Computed values

cubic intermetallic MoRu$_2$Al in Fm$\bar{3}$m
functional: DFT-PBEsol
remark: without LO-TO splitting
ω$_{max}$(Γ): 320 cm-1

Pt2SSe3 in P3m1
functional: DFT (LDA)
calculated bandgap: 0.00 eV

(010)-oriented orthorhombic intermetallic W$_5$Mo surface in Cmmm, 6.8 Å thick
functional: DFT-PBE
remark: doubtful
DOS within ~0.2 eV of E$_F$: 0.955 states/eV per atom

tetragonal Cd$_4$HgS$_5$ (cadmium mercury sulfide) in I$\bar{4}$m2
functional: PET-OMAD-S (machine-learned potential)
formation energy: -0.54 eV atom⁻¹

intermetallic Y$_3$Au$_2$, (100) surface slab, approx. thickness 8 Å, Pt instead of the outermost Au
functional: DFT-PBE
vacuum work function: 3.35 eV

Zr$_2$CS MAX phase in P6$_3$/mmc, substitutional N on the S site (N$_{\mathrm{S}}$), 1 out of 8
functional: DFT (LDA)
DOS within ~0.4 eV of E$_F$: 0.227 states/eV per atom

rhombohedral Ni$_4$As$_3$Se$_5$ in R3, neutral antisite As on the Ni sublattice (As$_{\mathrm{Ni}}$) (next to 3 As and 3 Se), 24-atom simulation cell
functional: DFT-PBEsol
avg. 1NN radial relaxation around the defect (+ outward, − inward): 0.188 angstrom
largest displacement magnitude among host-lattice atoms: 0.213 angstrom

orthorhombic Hf$_3$ZrO$_8$ (hafnium zirconium oxide) in Pmm2, neutral missing Hf atom (v$_{\mathrm{Hf}}$) (site 1 of 2), 24-atom simulation cell
functional: DFT-PBEsol
remark: doubtful
net magnetic moment of the simulation cell (spin only): 4 μ_B